{"formula": "the reaction CH2CHC* + O* → CHCHC* + OH* on Ir(211)", "xc": "optB88-vdW//rev-vdW-DF2", "remark": "not checked against measurements", "reaction energy with each species adsorbed separately [eV]": -0.29}
{"formula": "Cu (copper)", "sg": "Fm-3m", "case": "(111) cleavage with Ga replacing Cu atoms at the fracture plane, 4.52 Ga per nm² or 1 per 4 primitive cells of the plane, neutral cell, cut between atomic planes 2.06 Å apart, with Ga on the relaxed surface after cleaving", "xc": "r2SCAN meta-GGA", "QTAIM atomic charge q(Ga) [e]": 0.20, "minimum Ga-Cu distance [angstrom]": 2.532, "Ga height above the topmost host atom [angstrom]": 0.16}
{"formula": "wurtzite AlN doped with 8.33% Yb on the cation sites", "case": "stress-free, one quasi-random Al44Yb4N48 cell, uniform polarization reversal through the layered hexagonal structure", "xc": "DFT (PBEsol)", "remark": "the same calculation in r2SCAN+rVV10 missed its lab check; real films switch at far lower fields", "forward intrinsic coercive field (maximum-slope estimate from the switching path) [MV/cm]": 24.0, "intrinsic Ec from the steepest slope of the path (backward) [MV/cm]": 23.6}
{"formula": "gas-phase dissociative electron attachment e⁻ + PEt → P + C2H5⁻", "xc": "PBE0-D3(BJ)//ωB97X-D3(BJ)", "remark": "not checked against measurements", "thermodynamic threshold energy at 0 K [eV]": 3.04}
{"formula": "SiH2I2 on the bare TiN(100) surface", "case": "coverage 0.86 per nm², intact", "xc": "rev-vdW-DF2", "remark": "the same calculation in r2SCAN+rVV10 missed its lab check; partly dissociated, with a bond stretched by over 18%", "ΔE_ads (negative means binding) [eV]": -2.18}
{"formula": "gaseous PtBr(CO)", "case": "name: bromo(carbonyl)platinum", "xc": "r2SCAN-D4//ωB97X-D3(BJ)", "remark": "not checked against measurements; includes a large, rough spin-orbit shift", "vertical electron affinity (VEA) [eV]": 3.48, "EA_adiab [eV]": 3.70}
{"formula": "amorphous In-Zn-O with In:Zn = 1:1", "case": "O atom (bonded to 1 In and 2 Zn at 1.91 to 2.03 Å), defect-free, quenched sample 2", "xc": "HSE06 on r2SCAN geometries", "remark": "such values missed their lab check; a learned potential made the glass", "¹⁷O NMR quadrupolar coupling parameter C_Q [MHz]": 4.66}
{"formula": "α-cristobalite SiO2(101) with 4.9 F per nm², after replacing 1.8 O per nm² by 2 F each", "case": "reaction O(surface) + F2(g) → 2 F(surface) + 1/2 O2(g), 1.63 nm² cell", "xc": "rev-vdW-DF2//r2SCAN+rVV10", "remark": "not checked against measurements", "average reaction energy from zero to this coverage [eV]": -3.64}
{"formula": "Ruddlesden-Popper Sr3Ti2O7 supercell (2 f.u.) containing 1 K on the Sr sublattice and 1 Ta on the Ti sublattice", "case": "lowest arrangement found, stress-free, space group Amm2, the ideal Ruddlesden-Popper cell's axes a ≤ b, single domain at 0 K and fixed strain", "xc": "DFT (PBEsol)", "remark": "the same calculation in r2SCAN+rVV10 missed its lab check; the cell is polar, so this may be a frozen ferroelectric's response; its symmetry isn't settled", "effective k value along b over ±1 MV/cm": 131, "change in polarization along b on applying 1 MV/cm [μC/cm2]": 11.51, "stored energy density at 1 MV/cm along the b axis [J/cm³]": 4.62}
{"formula": "H-terminated Si(100)-(2×1) (one H per dimer atom)", "case": "band of the symmetric Mo-O stretch of O bonded to Mo (one mode per cell) at the reacting site after the step Si-H* + MoO2Cl2 → Si-MoO2Cl* + HCl, 1.2 nm² cell", "xc": "rev-vdW-DF2", "remark": "not checked against measurements; the product may have lower forms", "IIR per cell (E ⊥ surface) [km/mol]": 34}
{"formula": "bare α-Al2O3(0001)", "case": "surface O atom (bonded to 3 Al, and to Mo of the adsorbate; 0.2 Å below the adsorbate-free surface's top heavy atom) beside the adsorbed product of the step MoF6 → MoF5* + F*, coverage 0.73 per nm²", "xc": "r2SCAN+rVV10", "remark": "the product may have lower forms", "shortest O–Al bond length [angstrom]": 1.83, "longest O–Al bond [angstrom]": 1.99, "O(surface)-Mo(adsorbate) bond distance [angstrom]": 2.04}
{"formula": "low-density a-InGaZnO4 model with ρ = 5.24 g·cm⁻³", "case": "In atom (bonded to 5 O; 2.73 Å from the defect) at interstitial H (charge +1; as a hydroxyl; nearest metals In at 2.6 Å, In at 2.7 Å, In at 2.7 Å, Zn at 2.7 Å and Zn at 3.6 Å)", "xc": "LAK on r2SCAN geometries", "remark": "such values missed their lab check, which had only other elements; a learned potential made the glass", "C_Q (e²qQ/h) of ¹¹⁵In [MHz]": 200}